DFT results

1. Ag3Sn [P63/mmc]: LDA (VWN) density of states within about 0.2 eV of the Fermi level 0.277 states/eV per atom
2. Au5CaSi2 [Immm], [010] axis strained uniaxially by -1%: HSE06 hybrid DFT density of states within about 0.2 eV of the Fermi level 0.254 states/eV per atom